First-principles data

r2SCAN+rVV10 run on Ba10Ge7O3 (space group P-6m2, hexagonal) finished: shear modulus = 23 GPa, Young's modulus = 59 GPa
r2SCAN+rVV10, for the best-conducting or the mean polarisation run on Na3Cd11 (space group Immm, orthorhombic), wavelength: 950, thickness: 10 finished: energy of the lowest plasmon for the best-conducting or the mean polarisation = 8.08 eV
r2SCAN run on ZrCuGe2 (space group P4/nmm) finished: formation energy = -0.5 eV/atom
HSE06 run on LuGaO3 (space group P63cm) finished: calculated least direct gap = 4.64 eV, calculated band gap with spin-orbit coupling = 4.60 eV
r2SCAN run on Pd4Au3 (space group Immm) finished: spin polarisation of the current, negative for the minority spin = 0.00 %, lowest plasma frequency of any direction = 4.71 eV, highest plasma frequency of any direction = 5.81 eV, resistivity times mean free path = 9.7 10⁻¹⁶ Ω m², resistivity times mean free path, along the best axis = 7.0 10⁻¹⁶ Ω m², resistivity times mean free path, along the worst axis = 14.0 10⁻¹⁶ Ω m²
Boltzmann equation in r2SCAN+rVV10 run on CuCd2GaTe4 (space group I-42m, tetragonal) finished: ratio of the best direction's lattice thermal conductivity to the worst's at 300 K by the Boltzmann equation in r2SCAN = 1.19, lattice thermal conductivity in its worst direction at 300 K by the Boltzmann equation in r2SCAN = 3.80 W/(m K), mean width of the phonons, as a share of their frequency, in r2SCAN with dispersion forces at 300 K = 1.8 %, mean lattice thermal conductivity at 300 K by the Boltzmann equation in r2SCAN = 4.29 W/(m K)
r2SCAN run on Dy6TlSi2 (space group P-62m) (remark: 4f moments left out) finished: net magnetic moment = 0.6 μB/atom
r2SCANh run on Y2O2(O2) (space group P-3m1, trigonal) finished: calculated band gap = 4.4 eV
r2SCAN run on Ti6ON2 (0 1 3) (space group Pnnm, orthorhombic) finished: work function = 3.1 eV
r2SCAN run on AgGa3As2Se2 (space group P-4m2) finished: formation energy = -0.5 eV/atom
PBEsol run on V4C3 (space group Cmmm, orthorhombic) finished: phonon-limited resistivity at 300 K along the best direction = 16.76 μΩ cm, ratio of the highest to the lowest resistivity by direction = 2.34, phonon-limited resistivity at 77 K by Ziman's formula = 1.37 μΩ cm, rise of the phonon-limited resistivity with temperature at 300 K = 0.477 % per K, Drude lifetime of the electrons at 300 K = 12.3 fs, plasma energy in PBEsol = 4.02 eV
r2SCAN+rVV10 run on NaInSe2 (space group I-42d, tetragonal) finished: density = 4.18 g/cm³, energy above competing phases = 41 meV/atom, cohesive energy = 3.27 eV/atom
HSE06+D3 run on strontium zirconium selenide (space group Pnma, orthorhombic) finished: formation energy = -1.9 eV/atom
r2SCANh run on BaTa2O6 (space group P-31m) finished: formation energy = -3.3 eV/atom
r2SCAN run on CrB-type HfAl (0 6 1) finished: work function = 4.4 eV
r2SCAN, from the optical spectrum run on Sr3Nb4O12 (space group Im-3m, cubic) finished: plasma energy of the free electrons = 3.69 eV
r2SCAN+U run on Mg3Mo2O7 (space group Cc, monoclinic) (remark: the magnetic order is undecided) finished: largest atomic moment = 1.13 μB, magnetisation = 0.36 T, lead of parallel spins over the best other order = 0.0 meV per magnetic atom
r2SCAN run on Sr4Nb25O40 (1 0 0) (space group P2/m, monoclinic) finished: surface energy = 1.0 J/m2
TASK run on InAlO3 (space group P63/mmc, hexagonal) finished: calculated band gap = 4.2 eV
r2SCAN run on TaNiB (space group Cmcm, orthorhombic) finished: volume = 11 Å³/atom
r2SCAN+rVV10 run on Ga4TeSe3 (space group P63mc) finished: net magnetic moment = 0.0 μB/atom
r2SCAN+rVV10 run on Pb4As3 (space group R-3m), (0001) surface finished: work function = 4.2 eV
r2SCAN run on Ti4ON3 (space group Pm-3m, cubic) finished: formation energy = -2.1 eV/atom
G₀W₀@r2SCAN run on HfTi4N4 (space group I4/m, tetragonal) finished: lifetime of electrons at 2 eV by G0W0 = 4.0 fs, inelastic mean free path of electrons at 2 eV by G0W0 = 0.7 nm, inelastic mean free path of electrons at 5 eV by G0W0 = 0.2 nm, lifetime of holes at 2 eV by G0W0 = 5.2 fs, inelastic mean free path of holes at 2 eV by G0W0 = 2.06 nm